At the HSE06 level, a neutral missing La atom (v_La) in Al2LuLaO6 (No. 44) (40-atom supercell) shows a calculated width of the largest electronic gap close to EF of 4.545 eV, a calculated E_LUMO − E_HOMO of 0.266 eV, a total magnetization of the cell of 3 Bohr magnetons and a largest single-site spin moment (m_max) of 0.686 Bohr magnetons.
According to PBEsol, InZnCaBa (110) (No. 216) (film 13.9 angstroms in thickness) (remark: doubtful) has a density of electronic states g(E) within roughly 0.2 eV on either side of the Fermi level of 0.928 states/eV per atom.
At the mBEEF level, K2Sb2SSe3 (No. 1) (remark: doubtful: it includes the strain energy of another functional's geometry) shows a ΔHf of -0.80 eV atom⁻¹.
At the r²SCAN+rVV10 level, Co substituting for Hf in Hf2S (P63/mmc) (1 in 16) shows a density of electronic states g(E) within roughly 0.4 eV on either side of the Fermi level of 0.309 states/eV per atom, a spin polarisation of the electronic states near the Fermi level of -0.71 %, a total magnetization of the cell of 2.152 Bohr magnetons and a largest single-site spin moment (m_max) of 1.912 Bohr magnetons.
According to HSE06, In2ScY2 (100) (No. 127) (film 15.6 angstroms in thickness) (remark: doubtful: it includes the strain energy of another functional's geometry) has a surface energy σ of 1.42 J/m².
According to HSE06, a Sc-for-Ca substitution (Sc_Ca) (site 1 of 3) in CaSiO3-walstromite (sublattice concentration 1/6) has a calculated width of the largest electronic gap close to EF of 5.753 eV, a calculated E_LUMO − E_HOMO of 0.748 eV, a total magnetization of the cell of 1 Bohr magnetons and a largest single-site spin moment (m_max) of 0.668 Bohr magnetons.
According to r²SCAN+D3(BJ)-ATM, neutral Te on the S site (Te_S) (site 1 of 7) in W2Nb2S7Te (No. 156) (36-atom supercell) has a density of electronic states g(E) within roughly 0.4 eV on either side of the Fermi level of 0.426 states/eV per atom.
According to PBEsol, Li substituting for Si in Mn5Si3-type Zr5Si3 (P63/mcm) (1 in 12) has a density of electronic states g(E) within roughly 0.4 eV on either side of the Fermi level of 0.616 states/eV per atom.
According to LDA, a Ga-for-Zn substitution (Ga_Zn) in a sheet of In2ZnSe4 (sublattice concentration 1/4) (remark: doubtful) has a WF of 5.49 eV.
At the r²SCAN+SOC level, Ni5SbGe2S8 (P1) (close pair) (remark: doubtful: it includes the strain energy of another functional's geometry) shows a binding energy Eb of the defect pair (negative for attraction) of -1.096 eV.
At the HISS level, Y4Ir7Ge6 (Im-3m) shows a density of electronic states g(E) within roughly 0.4 eV on either side of the Fermi level of 0.271 states/eV per atom.
According to r²SCAN, SnIn2Br2I2 (001) (No. 12) (film 15.0 angstroms in thickness) has an EA of 3.20 eV.
At the BEEF-vdW level, CuCaBaO3 (100) (No. 12) (film 18.6 angstroms in thickness) shows a density of electronic states g(E) within roughly 0.2 eV on either side of the Fermi level of 0.119 states/eV per atom.
According to r²SCAN+D4, an As-for-N substitution (As_N) (site 2 of 4) in AlB3N4 (No. 160) (6.25% As substitution) has a calculated width of the largest electronic gap close to EF of 2.037 eV and a calculated E_LUMO − E_HOMO of 2.037 eV.
At the PBEsol level, Al5RhRu4 (101) (No. 83) (film 10.8 angstroms in thickness) shows a density of electronic states g(E) within roughly 0.2 eV on either side of the Fermi level of 0.841 states/eV per atom.
According to PET-OMat-S (machine-learned potential), Ti5ZrN (No. 8) has a ΔHf of -0.54 eV atom⁻¹.
According to HSE06, a vanadium-for-Ta substitution (site 1 of 2) in Ta3HfC4 (No. 139) (sublattice concentration 1/12) has a density of electronic states g(E) within roughly 0.4 eV on either side of the Fermi level of 0.247 states/eV per atom.
According to r²SCAN, ZnNiY2 (110) (No. 123) (film 12.1 angstroms in thickness) has a WF of 3.36 eV.
At the PBEsol level, a Sb-for-Bi substitution (Sb_Bi) (next to 6 Cu) in Bi2Sn4Cu5Au (No. 156) (sublattice concentration 1/6) shows a density of electronic states g(E) within roughly 0.4 eV on either side of the Fermi level of 0.393 states/eV per atom.
According to r²SCAN, the (100) surface of ZrIn2Al (I4/mmm) (10.3 Å film) has an average nearest-neighbor distance of 2.933 Å, a slab thickness between the outermost nuclei of 8.688 Å and a shortest nearest-neighbor distance of 2.845 Å.
At the PBEsol+DMFT level, a neutral Sr vacancy (12-fold site) in Sr3Mn2O7 (I4/mmm) (48-atom cell) (remark: not the ground state) shows a largest paramagnetic-state d-shell local moment at long times of 2.688 Bohr magnetons and a maximum equal-time d-shell moment of 2.969 Bohr magnetons.
According to LDA, a neutral missing Rb atom (v_Rb) (next to 4 As, 2 Cs, 4 Cu and 5 Rb) in Cu2Rb3CsAs2 (No. 6) (pure-element reservoirs, 32-atom supercell) (remark: doubtful: it includes the strain energy of another functional's geometry) has an energy of formation of 1.23 eV.
At the EAM (force field) level, Mo3W4 (No. 12) shows a volume per atom of 15.9 Å^3/atom.
According to r²SCAN, a neutral missing S atom (v_S) (site 3 of 3) in Sc8P3S4 (No. 12) (pure-element reservoirs, 30-atom supercell) has an energy of formation of 4.68 eV.